With r²SCAN, we obtain for diffusion of the pair of substitutional B and a vacancy on Si sites along the (113) twin boundary in C54 TiSi2 (axis convention a < b < c (shortest to longest)) (remark: not checked against measurements) a segregation energy from the same defect in bulk TiSi2 (negative if bound) of -2.93 eV.